Q: What does the learned potential PET-OMATPES, at its own relaxed structure and not DFT's give for CuCo₂F₆ (C2/m, No. 12)?
A: The MLIP-relaxed volume is 11.16 A^3/atom, the ML-potential energy of formation for structures optimised with the same potential is -2.080 eV per atom and the formation energy with respect to competing phases, with relaxations and energies from the same ML interatomic potential is 32 meV atom⁻¹.

Q: What does GGA-PBE give for NpPdSb (P6₃mc, No. 186)?
A: The heat of formation is -0.5 eV per atom.